Computed values

Formula & Space group & Case & observed & Theory & Remark & Result \\
\hline
rhombohedral ordered Hf0.2Zr0.4Ti0.4N & R3m & +2.4% biaxial strain in the (0001) plane & - & optB86b-vdW & - & electronic density of states near the Fermi level (within about 0.2 eV) 0.361 states/eV per atom \\
monoclinic ordered Ta0.6Nb0.4C & Cm & +1.5% uniaxial strain along [001] & - & optB88-vdW & - & electronic density of states near the Fermi level (within about 0.2 eV) 0.800 states/eV per atom \\
tetragonal IrO2 & P4_2/mnm & -4.5% uniaxial strain along [001] & - & PBE & - & electronic density of states near the Fermi level (within about 0.2 eV) 0.479 states/eV per atom \\
tetragonal GaGe & I-4m2 & - & - & PBE & - & electronic density of states near the Fermi level (within about 0.2 eV) 0.446 states/eV per atom \\
SiSn & R-3m & - & - & LAK & - & electronic density of states near the Fermi level (within about 0.2 eV) 0.152 states/eV per atom; Fermi velocity averaged over the Fermi surface 4.380 10⁵ m/s \\
monoclinic Ni3RuGe2Si2 & Pm & - & - & TPSS & - & electronic density of states near the Fermi level (within about 0.2 eV) 0.245 states/eV per atom \\
trigonal CoPtFe & P3m1 & - & - & r2SCAN & - & electronic density of states near the Fermi level (within about 0.2 eV) 0.828 states/eV per atom; Fermi velocity averaged over the Fermi surface 3.549 10⁵ m/s; spin polarisation of the electronic states near the Fermi level -59.60 %; highest spin magnetic moment among all atomic sites 3.096 μ_B \\
tetragonal CoLa2O4 & I4/mmm & -2.4% biaxial strain in the (001) plane & unstrained CoLa2O4 (Cmce): ordered moment 2.9 μB (for Co) & PBEsol & - & electronic density of states near the Fermi level (within about 0.2 eV) 0.351 states/eV per atom; spin polarisation of the electronic states near the Fermi level -70.52 %; highest spin magnetic moment among all atomic sites 1.206 μ_B; elastic strain energy 13.80 meV per atom; average in-plane normal stress (+ tensile, − compressive) -7.855 GPa \\
cubic AlV3 & Pm-3n & - & - & LDA & - & electronic density of states near the Fermi level (within about 0.2 eV) 1.927 states/eV per atom; highest spin magnetic moment among all atomic sites 0.000 μ_B \\
rhombohedral AuPO2 & R-3m & - & - & PBE & doubtful & electronic density of states near the Fermi level (within about 0.2 eV) 0.077 states/eV per atom \\
hexagonal Pd2Si & P6_3/mmc & - & - & r2SCAN & - & electronic density of states near the Fermi level (within about 0.2 eV) 0.411 states/eV per atom \\
hexagonal ZnPtLa2Ge2 & P-6m2 & - & - & PBE & - & electronic density of states near the Fermi level (within about 0.2 eV) 0.600 states/eV per atom \\
super-tetragonal FeBiO3 & - & - & FeBiO3 (R3c): ordered moment 3.8 μB (for Fe, approximate) & PBEsol & not the ground state & electronic density of states near the Fermi level (within about 0.2 eV) 0.298 states/eV per atom; spin polarisation of the electronic states near the Fermi level -29.22 %; highest spin magnetic moment among all atomic sites 3.765 μ_B \\
tetragonal BiGa3Tl3Li & P4mm & - & - & PBE & doubtful & electronic density of states near the Fermi level (within about 0.2 eV) 0.260 states/eV per atom \\
VZn3 & Pm-3m & - & - & PBEsol & - & electronic density of states near the Fermi level (within about 0.2 eV) 0.472 states/eV per atom; Fermi velocity averaged over the Fermi surface 3.742 10⁵ m/s; GH 75.04 GPa; Hill-averaged Young's modulus 189.9 GPa; elastic modulus C11 201.1 GPa; elastic modulus C12 101.6 GPa \\
GeGa2Te4 & I-4m2 & - & - & PBEsol & - & electronic density of states near the Fermi level (within about 0.2 eV) 0.539 states/eV per atom \\
famatinite (Cu3SbS4) & - & -3% biaxial strain in the (100) plane & - & TPSS & - & electronic density of states near the Fermi level (within about 0.2 eV) 0.165 states/eV per atom \\
Li6CSe & P-6m2 & - & - & r²SCAN+D3(BJ) & - & electronic density of states near the Fermi level (within about 0.2 eV) 0.083 states/eV per atom \\
cubic Cu3Ga & Pm-3m & - & - & LDA & - & electronic density of states near the Fermi level (within about 0.2 eV) 0.272 states/eV per atom; Fermi velocity averaged over the Fermi surface 11.36 10⁵ m/s \\
CoO2 & - & two-dimensional (2D) nanosheet, +3.2% uniaxial strain in its plane, at right angles to a shortest lattice vector & - & WC & - & electronic density of states near the Fermi level (within about 0.2 eV) 0.670 states/eV per atom; spin polarisation of the electronic states near the Fermi level -84.47 %; highest spin magnetic moment among all atomic sites 0.745 μ_B \\
tetragonal CuO & P4_2/mmc & +2% uniaxial strain along [110] & - & AM05 & - & electronic density of states near the Fermi level (within about 0.2 eV) 0.549 states/eV per atom; Fermi velocity averaged over the Fermi surface 3.023 10⁵ m/s; elastic strain energy 0.060 meV per atom; uniaxial stress (+ tensile, − compressive) 0.025 GPa \\
rock-salt ZrC & Fm-3m & at 5 GPa & - & LDA & - & electronic density of states near the Fermi level (within about 0.2 eV) 0.150 states/eV per atom \\
EuNi2As2 & I4/mmm & - & - & PW91 & doubtful & electronic density of states near the Fermi level (within about 0.2 eV) 0.900 states/eV per atom; spin polarisation of the electronic states near the Fermi level 43.86 % \\
FeB-type MnB & - & no spin & - & r2SCAN & - & electronic density of states near the Fermi level (within about 0.2 eV) 1.155 states/eV per atom \\